Q: What does B2GP-PLYP-D3(BJ)//ωB97X-D3(BJ) give for the gas-phase dissociative ionization e⁻ + SiPh → Si⁺ + Ph + 2 e⁻ (remark: not checked against measurements)?
A: The thermochemical threshold Eth(0 K) is 11.60 eV.

Task: estimate the r2SCAN on r2SCAN+rVV10 geometries result for a C atom (in C6H18HfN3; bonded to 3 H and N; one of 6 alike) of the adsorbed product of the step Hf(NMe2)4 → Hf(NMe2)3* + NMe2* on bare hexagonal La2O3(0001) surface (0.83 nm⁻² coverage) (remark: the product may have lower forms).
Answer: ground-state Bader charge of C 0.38 e and initial-state C 1s CLS range over like atoms (max − min) 0.69 eV

Q: What does scalar-relativistic MP2 give for an isolated pair of neutral Xe and Cs atoms (lowest electronic state found, relative to the separate atoms) (remark: not checked against measurements)?
A: The interaction potential at an internuclear distance of 2.6 Å is 3.114 eV, the interaction potential at an internuclear distance of 2.8 Å is 1.707 eV, the interaction potential at an internuclear distance of 3 Å is 0.922 eV, the interaction potential at an internuclear distance of 3.25 Å is 0.421 eV, the interaction potential at an internuclear distance of 3.5 Å is 0.193 eV and the interaction potential at an internuclear distance of 3.75 Å is 0.092 eV.

Task: estimate the transition-state theory on HSE06-D3(BJ)//r2SCAN+rVV10 result for the reaction Si3H8(g) + H* → SiH3* + Si2H6(g) (exchange with a surface group; the molecule's Si atom gives one of its own H atoms to the leaving group, and takes the surface's) at a surface Si atom on H-covered Si(110) (1.25 nm² cell) (remark: not checked against measurements).
Answer: log10 k (s⁻¹) for barrier crossing from the adsorbed state, 800 °C 4.1 and log10 k (s⁻¹) for barrier crossing from the adsorbed state, 1000 °C 5.3

Task: estimate the r2SCAN+rVV10 result for a surface Ru atom (bonded to 6 Al and 4 Ru, and to Cl of the adsorbate; 0.1 Å above the adsorbate-free surface's top heavy atom; one of 3 alike) beside reacted TaCl5 (split into Cl4Ta (on Al and Ru) and Cl (on Al and Ru)) on clean (110) surface of RuAl (1.00 nm⁻² coverage) (remark: other products may be lower).
Answer: shortest Ru–Al bond 2.57 angstrom, d_max(Ru–Al) 2.64 angstrom, shortest Ru–Ru bond length 2.86 angstrom, longest Ru–Ru bond length 3.04 angstrom and surface–adsorbate Ru–Cl bond length 2.48 angstrom

Task: estimate the harmonic transition-state theory on r2SCAN+rVV10//rev-vdW-DF2 result for the decomposition of surface-bound CCOH to surface-bound CCO and hydrogen adatom on Ru(0001) (remark: the same calculation in rev-vdW-DF2 missed its lab check on barriers).
Answer: 200 °C forward rate constant, log10(k/s⁻¹) 3.1, 300 °C forward rate constant, log10(k/s⁻¹) 4.9, 400 °C forward rate constant, log10(k/s⁻¹) 6.2 and log10 of the reverse rate constant in s⁻¹ at 300 °C, per site at unit coverages -2.2

Q: What does optB88-vdW//rev-vdW-DF2 give for atomic carbon adsorbed as a layer on Si-terminated C54-TiSi2(111) (1.36 nm² surface supercell) (remark: not checked against measurements; the surface itself rearranges)?
A: The average formation energy per adsorbate at a coverage of 5.1 nm⁻², relative to gas-phase CH4 and H2 is 1.57 eV, the average formation energy per adsorbate at a coverage of 6.6 nm⁻², relative to gas-phase CH4 and H2 is 1.68 eV, the average formation energy per adsorbate at a coverage of 10.3 nm⁻², relative to gas-phase CH4 and H2 is 1.88 eV and the average formation energy per adsorbate at a coverage of 11.7 nm⁻², relative to gas-phase CH4 and H2 is 2.00 eV.

Q: What does LDA on r2SCAN geometries give for the coherent twin interface on the (111) plane in boron arsenide in F-43m (rotational twin) (remark: not checked against measurements)?
A: The fault energy per unit area is -1.0 mJ/m².